We ran rev-vdW-DF2 on AlHCl2 on the (0001) surface of ruthenium and found that its ΔZPE of adsorption is 0.02 eV, its net atoms-in-molecules (AIM) charge of the adsorbate is 0.26 e, its change in work function due to adsorption of one adsorbate per 1.02 nm² is 0.41 eV and its largest harmonic frequency of the adsorbed species is 1697 cm^-1.

We ran r²SCAN on the asymmetric 43.2° grain boundary (5 -8 4)/(-10 -2 1) (Σ35) in L12 Al3Li and found that its V_xs/A is 0.44 Å, its d_min(Li-Li) is 2.95 Å, its minimum Li-Al distance is 2.56 Å and its d_min(Al-Al) is 2.55 Å.

We ran transition-state theory on r2SCAN+rVV10 on MoO2Cl2 adsorbed on a full inhibitor layer of C6H6 (bound by C6H6 → C6H5* + ½ H2; 2.6 per nm²), less one molecule per cell, on clean (110) facet of Mo (10 Pa gas pressure, 1.54 nm² cell) (remark: not checked against measurements; with estimated vibrations) and found that its log10(θ) at adsorption-desorption equilibrium for the intact molecule, 400 °C, reactions ignored is 0.0.

When the recoil ejection of Hf from the surface of fluorinated monoclinic HfO2(001), with 7.6 bridging F per nm² (kick along the outward normal to the Hf atom, which has 4 Hf-O and 2 Hf-F bonds to the surface and lies 1.13 Å below the highest atom, 1.06 nm² cell at 0 K) is calculated with PBEsol on r2SCAN geometries (remark: not checked against measurements), the energy cost of removing a neutral hafnium atom with all atomic positions fixed is 25.34 eV.